Calculated properties

compound & case & functional & remark & result \\
\hline
α-cristobalite SiO$_2$(101) surface with 2.4 trimethylsiloxy and 2.4 OH groups per nm² & band of the umbrella of CH3 bonded to Si (3 modes per cell) at the reacting site before the step O-H* + HfCl4 → O-HfCl3* + HCl, 1.6 nm² cell & PBEsol & not checked against measurements; one of several forms of this termination; rough, from few k-points & IR intensity per cell summed over both in-plane directions 150 km/mol \\
Si(001)-(2×1) slab with the remaining surface sites passivated by hydrogen & band of the wag of GeH2 bonded to two Ge (one mode per cell) at the reacting site after the step Ge2H6(g) → Ge2H5* + H* (at the two atoms of one dimer (bare Ge and bare Ge)), 2.4 nm² cell & PBEsol & not checked against measurements; the product may have lower forms; rough, from few k-points & IR intensity per cell summed over both in-plane directions 360 km/mol \\
amorphous Si3N4 with 4.3 NH2 and 4.3 NH per nm² & band of the antisymmetric N-H stretch of hydrogen-bonded NH2 bonded to Si (one mode per cell) at the reacting site before the step N-H* + SiMe3(NMe2) → N-SiMe3* + HNMe2, 1.2 nm² cell & rev-vdW-DF2 & not checked against measurements; one small patch, and a learned potential made the glass & infrared intensity per cell for polarization perpendicular to the surface 0.9 km/mol \\
Ru(0001) with a (2×2) O adlayer at quarter-monolayer coverage in hcp hollows & band of the skeletal bend at CH bonded to two C and Pt (mixed with the skeletal bend at C bonded to three C and Pt; the lower in wavenumber of 2 such; one mode per cell) at the reacting site after the step Pt(MeCp)Me3 → Pt(MeCp)Me2* + Me*, 1.0 nm² cell & r²SCAN+rVV10 & not checked against measurements; the product may have lower forms & infrared intensity per cell for polarization perpendicular to the surface 4.2 km/mol \\
hydroxylated m-HfO$_2$($\bar{1}$11) (2.3 terminal OH and 2.3 μ-OH per nm²) & band of the Hf-O stretch of O bonded to two Hf and Ru (mixed with the skeletal bend at Hf bonded to six O; one mode per cell) at the reacting site after the step O-H* + Ru(EtCp)(dmpd) → O-Ru(EtCp)* + Hdmpd (dmpd = 2,4-dimethylpentadienyl), 1.3 nm² cell & r²SCAN+rVV10 & not checked against measurements; the product may have lower forms; less sure, as it couples to atoms that were held & infrared intensity per cell for polarization perpendicular to the surface 60 km/mol \\
hydroxylated (0001) surface of α-Al$_2$O$_3$ at a bridging OH coverage of 15.3 nm⁻² & band of the bend of OH bonded to two Al (the 2nd highest in wavenumber of 4 such; one mode per cell) at the reacting site after the step O-SiMe3* + ZnEt2 → O-ZnEt* + SiMe3Et (earlier: SiMe3(NMe2) binds at O-H and loses NMe2 as HNMe2), 1.4 nm² cell & r²SCAN+rVV10 & not checked against measurements; the product may have lower forms & infrared intensity per cell for polarization perpendicular to the surface 33 km/mol \\
bare Mo(110) surface & band of the antisymmetric Mo-N stretch of N bonded to C and three Mo (the higher in wavenumber of 2 such; one mode per cell) at the reacting site after the step NMe2* → NMe* + CH3* (earlier: NMe2 is adsorbed alone), 1.1 nm² cell & r²SCAN+rVV10 & not checked against measurements; the product may have lower forms & infrared intensity per cell for polarization perpendicular to the surface 0.1 km/mol \\
amorphous InGaZnO4 with 6.9 OH per nm² & band of the Zn-O stretch of O bonded to Al and two Zn (2 modes per cell) at the reacting site after the step O-H* + O-AlCl2* → (O)2AlCl* + HCl (earlier: AlCl3 monomer binds at O-H and loses Cl as HCl), 1.2 nm² cell & r²SCAN+rVV10 & not checked against measurements; one small patch, and a learned potential made the glass; other bonds also changed, which the equation doesn't show; the product may have lower forms & infrared intensity per cell for polarization perpendicular to the surface 29 km/mol \\